Computed values

Q: What does HSE06 hybrid DFT give for MgMn2N2 (magnesium manganese nitride) [P42/nmc, no. 137]?
A: The calculated VBM–CBM gap is 1.78 eV.

Q: What does r2SCAN meta-GGA give for W3Ru3Cd intermetallic [P-3m1, no. 164]?
A: The calculated VBM–CBM gap is 0.00 eV.

Task: estimate the HSE06 hybrid DFT result for SrCO3 [Cmcm].
Answer: calculated VBM–CBM gap 5.49 eV

Q: What does HSE06 hybrid DFT give for V2SiO4 [Pnma, no. 62]?
A: The calculated VBM–CBM gap is 3.00 eV.

Q: What does r2SCAN meta-GGA give for Mn2SnGe (manganese tin germanide) [P21, no. 4]?
A: The calculated VBM–CBM gap is 0.00 eV.

Q: What does HSE06 hybrid DFT give for CuBe2P2N5 [C2, no. 5]?
A: The calculated VBM–CBM gap is 2.97 eV.

Q: What does r2SCAN meta-GGA give for MoMn4Ru3 intermetallic [P-6m2, no. 187]?
A: The calculated VBM–CBM gap is 0.00 eV.

Task: estimate the r2SCAN meta-GGA result for TiTaN3 [P63/mmc].
Answer: calculated VBM–CBM gap 0.00 eV

Q: What does HSE06 hybrid DFT give for MgCN2 [Cmcm, no. 63]?
A: The calculated VBM–CBM gap is 4.75 eV.

Task: estimate the r2SCAN+rVV10 result for PrZrCl7 (praseodymium zirconium chloride) [P21/c, no. 14] (remark: 4f levels left out).
Answer: calculated VBM–CBM gap 3.75 eV

Task: estimate the r2SCAN meta-GGA result for La2ZnO2 (lanthanum zinc oxide) [I4/mmm, no. 139].
Answer: calculated VBM–CBM gap 0.00 eV

Task: estimate the HSE06 hybrid DFT result for LiCuFeNbO5 [C2, no. 5].
Answer: calculated VBM–CBM gap 1.96 eV

Task: estimate the HSEsol result for BaAgInP2 (barium silver indium phosphide) [I-4m2, no. 119].
Answer: calculated VBM–CBM gap 0.57 eV

Q: What does r2SCAN meta-GGA give for NaAuHfO3 (sodium gold hafnium oxide) [C2/c, no. 15]?
A: The calculated VBM–CBM gap is 2.41 eV.

Q: What does r2SCAN meta-GGA give for NaTiHg intermetallic [Cmcm, no. 63]?
A: The calculated VBM–CBM gap is 0.00 eV.

Q: What does r2SCAN meta-GGA give for TiGe2N4 [R-3m, no. 166]?
A: The calculated VBM–CBM gap is 1.09 eV.